Relaxed structures from a DFT study of the reaction H2O* → OH* + H* on Mo(110) precovered with 4.5 N(CH3)2 per nm²

They can include metastable forms and reference structures, such as a clean host or a free molecule. Learned potentials proposed many of the starting structures, and made any amorphous part.

A slab (C10H30Mo64N5), relaxed in rev-vdW-DF2 with the first 32 atoms held:
109
Lattice="10.9074 0 0 -3.6358 10.2836 0 0 0 22.5" pbc="T T F"
Mo 0 0 6
Mo 2.727 0 6
Mo 5.454 0 6
Mo 8.181 0 6
Mo -0.909 2.571 6
Mo 1.818 2.571 6
Mo 4.545 2.571 6
Mo 7.272 2.571 6
Mo -1.818 5.142 6
Mo 0.909 5.142 6
Mo 3.636 5.142 6
Mo 6.363 5.142 6
Mo -2.727 7.713 6
Mo 0 7.713 6
Mo 2.727 7.713 6
Mo 5.454 7.713 6
Mo 0.909 1.285 8.226
Mo 3.636 1.285 8.226
Mo 6.363 1.285 8.226
Mo 9.089 1.285 8.226
Mo 0 3.856 8.226
Mo 2.727 3.856 8.226
Mo 5.454 3.856 8.226
Mo 8.181 3.856 8.226
Mo -0.909 6.427 8.226
Mo 1.818 6.427 8.226
Mo 4.545 6.427 8.226
Mo 7.272 6.427 8.226
Mo -1.818 8.998 8.226
Mo 0.909 8.998 8.226
Mo 3.636 8.998 8.226
Mo 6.363 8.998 8.226
Mo 2.708 0.01 10.441
Mo -0.888 2.561 10.445
Mo 1.832 2.563 10.437
Mo 3.628 5.146 10.448
Mo 0.903 5.16 10.447
Mo 5.438 0.018 10.477
Mo 8.146 0.037 10.483
Mo 10.873 0.029 10.47
Mo 4.571 2.542 10.472
Mo 7.308 2.533 10.491
Mo 6.34 5.157 10.467
Mo 9.063 5.169 10.481
Mo -2.708 7.696 10.456
Mo 0.016 7.704 10.453
Mo 2.74 7.702 10.456
Mo 5.482 7.682 10.483
Mo 5.481 3.846 12.532
Mo 8.181 3.836 12.54
Mo -0.009 3.873 12.529
Mo 2.732 3.88 12.535
Mo -1.848 9.004 12.519
Mo 0.927 8.963 12.536
Mo 6.355 9.016 12.531
Mo 1.837 6.423 12.61
Mo 3.653 8.986 12.553
Mo 0.925 1.254 12.671
Mo 3.585 1.305 12.655
Mo -0.893 6.385 12.683
Mo 4.54 6.476 12.701
Mo 6.286 1.299 12.932
Mo 9.098 1.3 12.935
Mo 7.291 6.431 12.896
N 4.586 1.103 14.539
N -0.146 1.561 14.525
N 5.75 6.283 14.506
N -2.042 6.629 14.506
N 7.676 1.127 14.605
H -0.132 3.744 14.618
H -1.937 8.795 14.639
H 5.757 4.143 14.695
H 1.254 9.247 14.719
H 3.801 9.277 14.803
H 3.964 3.088 14.987
H 5.843 8.333 14.983
H 7.665 3.185 15.073
H 8.863 4.592 15.056
C 0.102 2.831 15.215
H 7.131 9.825 15.152
C 5.587 5.064 15.294
C -1.841 7.869 15.253
C 0.818 10.12 15.265
C 4.025 10.183 15.405
C 0.092 0.534 15.549
C 4.106 2.123 15.489
H 1.157 2.914 15.537
C -1.883 5.573 15.512
C 5.644 7.374 15.478
H -0.241 9.92 15.491
C 7.657 2.216 15.586
H 4.574 5.017 15.735
H -0.835 7.878 15.711
H 1.152 0.537 15.877
H 3.128 1.818 15.908
H -0.862 5.59 15.945
H 4.629 7.416 15.922
H 4.988 10.013 15.909
H -0.54 2.941 16.112
H 6.327 5.006 16.118
H -2.591 7.99 16.06
H 6.75 2.169 16.216
H 1.359 10.142 16.232
H 3.252 10.24 16.189
H 8.529 2.155 16.262
H 4.8 2.254 16.344
H 8.306 5.711 16.346
H 6.368 7.235 16.305
H 10.383 0.725 16.451
